{"formula": "kieserite-type MgSeO₄·H₂O", "xc": "r2SCAN meta-GGA", "specific heat at constant volume at 298 K [J/(g K)]": 0.733}